Compound & Symmetry & Case & Method & Remark & Result \\
\hline
vacuum-separated HfO$_2$ (101) slab containing 8 cation planes and constructed from the nonpolar orthorhombic structure (space group Pbcn) & - & indexing cell: 4.9 × 5.7 × 5.2 Å, adsorbates: none & HSE06 on r²SCAN+rVV10 geometries & not checked against measurements; it may have no barrier to the lower form; only metastable & E$_{surf}$ (mean of both faces) 1.6 J m⁻²; energy measured from that of the bulk P21/c monoclinic structure 586.4 meV per cation; absolute vacuum-level difference between the two surfaces 0.00 eV \\
amorphous phase of In-Ga-Zn-O with 2:1:3 cation stoichiometry & - & In atom (with a share of the trapped electrons; neighbours O at 2.10, 2.15, 2.22 and 2.37 Å; nearest metal Zn at 2.77 Å; 1.71 Å from the defect) at an O vacancy (charge 0; the missing O was bonded to 2 In, 1 Ga and 1 Zn; nearest metals In at 1.7 Å, Zn at 1.9 Å, Ga at 2.1 Å, In at 2.7 Å and Zn at 3.7 Å) & LAK on r²SCAN geometries & such values missed their lab check, which had only other elements; a learned potential made the glass & ¹¹⁵In quadrupolar coupling constant C_Q -201 MHz; η$_Q$ 0.71 \\
α-alumina & - & H-Zn pair (H$_\text{i}$–Zn$_\text{Al}$), energetically preferred configuration in each charge state & DFT-HSE06 & not checked against measurements & donor level (+/0) above E$_v$ 0.56 eV; rate of change with pressure of E$_T$ − E$_V$ for the (+1/0) level -9 meV/GPa; shift per unit pressure of the (+1/0) trap depth measured from the conduction band edge, E$_C$ − E$_T$ 60 meV/GPa \\
V_O containing one H in a-SnO$_2$ & - & - & HISS & a learned potential made the glass; not checked against measurements & σ over sites of the H insertion energy per atom, from H$_2$ gas into the vacancy, empty charge state 0, filled charge state +1, E$_F$ = CBM 0.92 eV; σ over sites of the H insertion energy per atom, from H$_2$ gas into the vacancy, empty charge state +2, filled charge state +1, E$_F$ = CBM 0.70 eV \\
hydroxyl-covered wurtzite-type ZnO(0001) bearing 5.6 bridge-bonded OH groups per square nanometer & - & C atom (in C3H10NOSn; bonded to 3 H and N; one of 2 alike) of the adsorbed product of the step O-SnMe(NMe2)2* + H2O → O-SnMe(NMe2)(OH)* + HNMe2 (earlier: SnMe(NMe2)3 binds at O-H and loses NMe2 as HNMe2), adsorbed at a surface density of 0.92 × 10¹⁴ per cm² & PBEsol ΔSCF on r²SCAN+rVV10 geometries & not checked against measurements; the slab has an unscreened polarization field; the product may have lower forms & core-level C 1s binding-energy shift (relative to C bonded to 3 H and N in gaseous SnMe(NMe2)3) -1.95 eV \\
ScCp2Cl adsorbed on Al/Sc-terminated Al3Sc(111) precovered with 6.9 CH3 per nm² & - & 2.03 nm² surface supercell & rev-vdW-DF2 & this method missed its lab check on clean surfaces; it binds differently on the clean surface & coverage-induced change in adsorption energy from the clean surface (positive if weaker) 0.62 eV \\
zircon-type hafnium silicate & - & substitutional Fe on the Hf site (FeHf), energetically preferred configuration in each charge state & DFT-HSE06 & the supercell may bias an open shell's anisotropy; not checked against measurements & lowest diagonal component of the elastic dipole tensor in its principal axes, for charge state -2 and a Fermi level at the valence band edge (positive if it swells the crystal) 5.6 eV; intermediate principal double-force moment of the defect (elastic dipole, positive = expansive), charge -2, Fermi level at the top of the valence band 5.6 eV; largest eigenvalue of the defect force-dipole tensor at charge -2, with the Fermi level at the valence band edge (positive when the defect expands the lattice) 10.3 eV \\
amorphous In-Zn oxide (In:Zn = 1:1) & - & O atom (bonded to 3 In and 1 Zn; 3.78 Å from the defect) at interstitial H (charge +1; as a hydroxyl; nearest metals Zn at 2.5 Å, Zn at 2.5 Å, In at 2.7 Å, In at 3.0 Å and In at 3.0 Å) & DFT-r2SCAN & not checked against measurements; a learned potential made the glass; without the cell's charged background, about 0.2 eV higher per unit of positive charge; with the core hole its sign may differ & initial-state contribution to the O 1s binding energy shift from the average over O atoms in the defect-free film -0.27 eV; O 1s binding energy shift in the initial-state approximation, relative to the same atom without the defect 0.00 eV \\
H interstitial adjacent to the As-terminated GaAs(001)/Al$_2$O$_3$ interface & - & 2.4 Å into the GaAs from interface 2, the lower As-terminated (001) face of GaAs against Al2O3, bonded to 1 As at charge +1, bonded to 1 Ga at charge -1 & DFT-HSE06 & one site in one model; shallow levels aren't counted; its depth differs with its charge & stable charge state q at E$_F$ = E$_V$ (GaAs) 1 e; equilibrium charge state with E$_F$ at the conduction band edge of GaAs -1 e \\
wurtzite AlN & P63mc & Ge on Al's site next to S on N's site, charge +1, spin 1/2, about Cs symmetry, nucleus: S with 3 Al at 2.23 to 2.27 Å and 1 Ge at 2.34 Å, part of the defect, 2.34 Å from the atom with the most spin & DFT-HSE06 & this charge is never the stable one & ³³S NQCC -6.04 MHz; quadrupolar asymmetry parameter η$_Q$ 0.03; site spin magnetisation (Voronoi-cell integration) -0.004 electrons; integrated p spin density inside the atomic PAW sphere -0.003 electrons \\
bare Mo(110) slab & - & surface Mo atom (bonded to 10 Mo, and to Cl and Al of the adsorbate; 0.1 Å above the adsorbate-free surface's top heavy atom) beside intact adsorbed AlMeCl2, adsorbed at a surface density of 0.89 × 10¹⁴ per cm² & r²SCAN ΔSCF on r²SCAN+rVV10 geometries & its lab check passed, but had no case like this; at best metastable, as a reacted form is lower & Mo 3d5/2 core-level binding energy (CLBE, Fermi-level reference, aligned to one measured peak) 227.90 eV; E$_B$(Mo 3d5/2) − E$_B$(substrate Mo 3d5/2) 0.00 eV; Mo 3d5/2 BE shift from the substrate line (initial-state part only) 0.13 eV; screening component of the substrate-referenced molybdenum 3d5/2 binding-energy shift -0.13 eV \\
reaction Rh(C2H4)2(Cp)* → Rh(cyclo[CCHCHCHCH])(C2H4)2* + H* on Rh(211) precovered with 7.9 O per nm² & - & 1.78 nm² surface supercell & harmonic transition-state theory on RPBE//rev-vdW-DF2 & the barrier may be too high, as the path starts above the reactants' lowest state; may be too fast, as any rise to the separated fragments isn't counted & common logarithm of the reaction probability per surface collision from the gas phase at 300 °C, layer blocking not included -35.3 \\
the aqueous equilibrium [Zr(OH)2(H2O)6]²⁺ + C2H6O2 ⇌ [Zr(C2H5O2)(OH)(H2O)5]²⁺ + 2 H2O & - & ligand, in any protonation state: ethylene glycol & PBE0-D3(BJ)/SMD//B3LYP-D4 with no outer waters & not checked against measurements, and ωB97M-V/SMD's mean absolute error on binding constants is 9.3 log units & logarithm of the equilibrium constant (log_10 K) at 25 °C 3.0 \\
alpha-cristobalite SiO$_2$ (101) surface, single silanol coverage 4.9 /nm² & - & reaction O-MoCl4* + H2O2 → O-MoCl3(OOH)* + HCl (co-reactant's ligand exchange; following O-H* + MoCl5 → O-MoCl4* + HCl; the grafted Mo is bonded to one O of the surface), surface cell area 1.63 nm² & HSE06-D3(BJ)//r²SCAN+rVV10 with a CCSD(T) cluster correction & not checked against measurements & adsorption energy before reaction, E(adsorbed) − E(separated) -1.02 eV \\
SiO2 on Si3N4 & - & Si atom (bonded to 1 O at 1.62 Å and 3 N at 1.68 to 1.77 Å; bonded to the added O; 2.2 Å into the amorphous Si3N4 from the interface) at interstitial O (charge 0; 2.4 Å into the amorphous Si3N4 from the interface) in a stack & DFT-HSE06 & one small model of the interface; atoms move off their sites & ground-state IAO charge of Si 1.59 e \\
hexagonal gallium nitride & - & Zn-Mn pair (ZnGa–MnGa), charge +1, spin 1, about Cs symmetry, nucleus: Ga with 4 N at 1.93 to 2.02 Å, 3.2 Å from the atom with the most spin, mean of 2 alike & r²SCAN on HSE06 geometries & the isotropic part lacks core polarization; in a test radical the isotropic part was over 25% off the all-electron value & ⁶⁹Ga isotropic hyperfine coupling 27.1 MHz; b(⁶⁹Ga) (axial hf term, A∥ = a + 2b) 2.15 MHz \\
gaseous Zn(O2CH) & - & name: (formato)zinc & G0W0@ωB97X-D3(BJ)//ωB97X-D3(BJ) & not checked against measurements & BE of occupied level 13 (levels counted from the highest, degeneracies grouped) 20.4 eV; BE of occupied level 14 (levels counted from the highest, degeneracies grouped) 30.5 eV; BE of occupied level 15 (levels counted from the highest, degeneracies grouped) 33.5 eV \\
polar orthorhombic (Pca21) HfO2 with Be on 3.12% of the cation sites and compensating vacancies on 1.56% of the O sites & - & (001) film at 0% biaxial strain, one quasi-random Hf31BeO63 cell, uniform polarization reversal with the polar and spacer layers swapping roles & DFT (LDA) & not checked against measurements & activation barrier for ferroelectric switching 53.3 meV per formula unit; E$_{reversed}$ − E$_{initial}$ (dopants fixed in place) -3.1 meV per formula unit; c-axis spontaneous polarization, half the polarization change on switching 50.1 μC/cm2 \\
zinc-blende gallium antimonide & - & interstitial Fe (Fe$_\text{i}$) & r²SCAN+rVV10 & - & Bader charge on Fe for defect charge state q = +1 0.47 e; Bader charge on Fe for defect charge state q = 0 0.30 e \\
non-crystalline Ga-Zn oxide of metal composition Ga:Zn = 1:1 & - & Zn atom (bonded to 4 O; 3.70 Å from the defect) at an O vacancy (charge 0; the missing O was bonded to 2 Ga and 1 Zn; nearest metals Zn at 1.5 Å, Ga at 1.6 Å, Ga at 2.5 Å, Zn at 3.0 Å and Ga at 3.3 Å) & DFT-r2SCAN & such values missed their lab check; a learned potential made the glass & zinc-67 quadrupolar coupling C_Q 19.3 MHz; η$_Q$ 0.44 \\
F-43m AlP containing 3.8×10²⁰ cm⁻³ of S_P defects (1.56% of P sites) & - & non-SOC calculation, ordered array of neutral impurities, host at its undoped r2SCAN lattice constants & DFT-r2SCAN & not checked against measurements & change in VBM energy due to doping, with the host atom cores as reference -0.022 eV; valence-band-edge spectral weight after doping 97 %; S contribution to the valence band maximum 0.3 %; change in CBM energy due to doping, with the host atom cores as reference -0.028 eV; unfolded weight at the conduction band edge E$_c$ 99 %; projection of the CBM state onto S 1.4 % \\
B1 magnesium oxide & - & substitutional Hg on the Mg site (HgMg), charge +1, spin 1/2, about D4h symmetry, nucleus: Mg with 6 O at 2.06 to 2.14 Å, 3.03 Å from the atom with the most spin, mean of 4 alike & PBEsol on HSE06 geometries & - & ²⁵Mg nuclear quadrupole coupling constant 1.73 MHz; site spin magnetisation (Voronoi-cell integration) -0.002 electrons \\
(010) surface of fluorinated β-Ga$_2$O$_3$, 11.6 F atoms/nm² & - & ligand transfer F* + NbCl5 → Cl* + NbFCl4, which hands Cl to a top Ga atom (originally bonded to 3 F and 2 O), surface unit cell of 1.37 nm² & HSE06-D3(BJ)//r²SCAN+rVV10 & not checked against measurements; the ligand ends on another atom; the surface is metastable, as it has a lower form & energy change from the most tightly bound state found to the separated products 2.03 eV \\
Al$_4$Sb$_3$As & P$\bar{4}$3m & interstitial W (W$_\text{i}$), chemically ordered alloy & DFT-HSE06 & a lower state may be missing; spin-orbit coupling matters here, and is left out; less sure for a partly filled d or f shell; this method missed its lab check & double donor level (2+/+) above E$_v$ 0.33 eV; double donor level (2+/+) below E$_c$ 1.09 eV; donor level (+/0) above E$_v$ 0.76 eV; donor ionization energy (+/0) 0.66 eV \\
non-crystalline Ga-Zn oxide of metal composition Ga:Zn = 2:1 & - & Ga atom (bonded to 4 O; 3.70 Å from the defect) at an O vacancy with one H 2.3 Å away (charge -1; as H on metal; the missing O was bonded to 2 Ga and 1 Zn; the metals nearest to the vacant site are Zn at 1.2 Å, Ga at 1.7 Å, Ga at 2.5 Å, Ga at 3.0 Å and Ga at 3.1 Å) & HSE06 on r²SCAN geometries & such values missed their lab check; a learned potential made the glass; metals trap two of the electrons; the sign means little, as η is near 1 & C_Q(⁷¹Ga) 18.4 MHz \\
amorphous InGaZnO$_4$ with 6.9 OH/nm² & - & band of the Ga-O stretch of OH bonded to Ga (one mode per cell) at the reacting site after the step O-AlCl2* + H2O → O-AlCl(OH)* + HCl (earlier: AlCl3 monomer binds at O-H and loses Cl as HCl), 1.2 nm² supercell & DFT-PBEsol & one small patch, and a learned potential made the glass; the product may have lower forms & avg. bond length (stretching bonds) 1.834 Å \\
adsorbate-free Ta(110) surface & - & ordered monolayer of the carboxylic acid C8H8O2 (R-COOH → RCOO* + ½ H2, R = benzyl), Γ = 4.35 molecules nm⁻², 2/cell & optB88-vdW on rev-vdW-DF2 geometries & not checked against measurements; a carboxylate has bent over, and binds through its carbon too & reaction energy per molecule relative to the uncoated surface and gas-phase molecules (negative = favorable) -3.79 eV \\
single C adatom on a WS$_2$ monolayer & - & - & transition-state theory on rev-vdW-DF2 with r²SCAN+rVV10's prefactor & the same calculation in r2SCAN+rVV10 missed its lab check on barriers; assumes that the spin changes freely along the path & surface-diffusion hop rate per path, lowest-barrier direction, 25 °C 15000 s⁻¹; surface-diffusion hop rate per path, lowest-barrier direction, 100 °C 680000 s⁻¹; surface-diffusion hop rate per path, lowest-barrier direction, 250 °C 5.2e+07 s⁻¹; surface-diffusion hop rate per path, lowest-barrier direction, 400 °C 5.8e+08 s⁻¹ \\
wurtzite Zn0.67Mg0.33O with Ge on 4.17% of the cation sites and compensating vacancies on 4.17% of the cation sites & - & stress-free, one quasi-random Zn28Mg16Ge2O48 cell & DFT-PBEsol & the same calculation in r2SCAN+rVV10 missed its lab check & ε$_∞$,⊥ 4.01; electronic dielectric constant along [0001] 4.08 \\
C$_2$H$_2$ on the Si/Ti-terminated C54 TiSi$_2$(131) surface (a < b < c setting) & - & - & detailed balance with unit sticking on RPBE//rev-vdW-DF2 & the same calculation in rev-vdW-DF2 missed its lab check on binding energies & common logarithm of the desorption rate coefficient k$_{des}$ in s⁻¹ at 200 °C -6.0; common logarithm of the desorption rate coefficient k$_{des}$ in s⁻¹ at 300 °C -1.9; common logarithm of the desorption rate coefficient k$_{des}$ in s⁻¹ at 400 °C 0.9 \\
ZnTe (F-43m) with Al on 6.25% of the Zn sites (1.1×10²¹ cm⁻³) & - & periodic array of neutral dopants, at the undoped r2SCAN+rVV10 lattice, no spin-orbit coupling & HSE06 on r²SCAN geometries & this method missed its lab check & theoretical Δ(E$_C$ − E$_V$) on doping for the host-like band edges -0.050 eV \\
gaseous Ir(OH) & - & name: hydroxoiridium & binary-encounter-Bethe (BEB) theory on G0W0 levels//ωB97X-D3(BJ) & not checked against measurements & Maxwell-averaged electron ionisation rate coefficient ⟨σv⟩ at T$_e$ = 2 eV 6.1e-16 m³/s; Maxwell-averaged electron ionisation rate coefficient ⟨σv⟩ at T$_e$ = 3 eV 3.8e-15 m³/s; Maxwell-averaged electron ionisation rate coefficient ⟨σv⟩ at T$_e$ = 5 eV 2e-14 m³/s; Maxwell-averaged electron ionisation rate coefficient ⟨σv⟩ at T$_e$ = 10 eV 8.2e-14 m³/s \\